Simulation summary

[DFT (r2SCAN)] monoclinic Rb2VF2Cl4(110) surface in C2/m, 11.2 Å film: magnetic moment per atom = 0.11 μ_B/atom
[DFT (PBEsol)] orthorhombic HfZrMn3Ge4 in Fmm2: volume per atom = 14.9 Å³ per atom
[MS-B86bl] rhombohedral LiFeSn2O6 in R3 (remark: doubtful): average electron effective mass = 3.31 m0
[DFT-LDA] tetragonal MgSeO4(100) surface in I-4, 13.5 Å film: calculated Eg (direct) = 3.500 eV
[DFT (PBEsol)] NbPt12Al3 in P4/mmm, neutral Pt-on-Al antisite (site 2 of 2), 32-atom cell: average DOS within approximately ±0.4 eV of the Fermi level = 0.607 states/eV per atom
[DFT (r2SCAN)] orthorhombic BeCdSi2P4 in Ama2: ΔHf = -0.20 eV/atom
[r2SCAN+D3(BJ)] orthorhombic ZnTeMoO6 in P21212, vanadium at the Mo position, 1 in 4: net spin magnetisation per cell = 1 μ_B, largest single-site spin moment (m_max) = 0.213 μ_B
[DFT (r2SCAN)] hexagonal HfCuZn(10-10) surface in P-62m, 5.8 Å film: nearest-neighbor distance averaged over all atoms = 2.555 Å, separation of the film's two opposite outermost atomic planes = 4.386 Å, minimum nearest-neighbour distance = 2.497 Å
[optPBE-vdW] La5In3 in C2/c: average DOS within approximately ±0.4 eV of the Fermi level = 1.245 states/eV per atom
[DFT-LDA] beta-GaS, Ge at the S position (Ge_{S}), 1 in 16 (remark: doubtful: it includes the strain energy of another functional's geometry): substitution energy = 3.31 eV
[DFT (PBEsol)] triclinic NiSe2V2O10 in P-1: unit-cell parameter a = 4.828 Å, b = 6.276 Å, c-axis length = 6.410 Å
[hybrid DFT (HSE06)] cubic ScHfIrCu(110) surface in F-43m, 9.1 Å film: calculated energy gap = 0.00 eV
[PET-OMat-S (machine-learned potential)] tetragonal CoPtNi2Al4 in I4/mmm, neutral Pt antisite on the Ni site (Pt_{Ni}), 32-atom cell, from the pure elements: defect formation enthalpy ΔHf = -0.66 eV
[DFT (PBEsol)] rhombohedral La6SnO12 in R-3, neutral La vacancy (V_{La}), 38-atom cell, from the pure elements: defect formation enthalpy ΔHf = 13.81 eV
[DFT (PBEsol)] cubic Co4B6O13 in I-43m, neutral Cu interstitial (Cu_{i}), 46-atom cell, from the pure elements (remark: not the ground state): defect formation enthalpy ΔHf = 1.87 eV
[DFT (PBEsol)] Au2GaTe3 in Cc: θD from the mean sound velocity = 150.7 K